First-principles data

Compound  Case  Functional  Remark  Enthalpy of reaction at 298 K [kJ/mol]
gas-phase ligand exchange Cu(P(CH3)3)(acac) + Zn(C2H5)2 → Cu(P(CH3)3)(C2H5) + Zn(C2H5)(acac)  acac: acetylacetonate  PW6B95-D3(BJ)//ωB97X-D3(BJ)  not checked against measurements  6.8